First-principles data

| formula | space group | method | calculated max. energy gap near EF [eV] | calculated highest occupied to lowest unoccupied eigenvalue gap [eV] |
|---|---|---|---|---|
| MgHg3Se2Te2 | Cmm2 | GW (G₀W₀@r2SCAN) | 0.414 | 0.414 |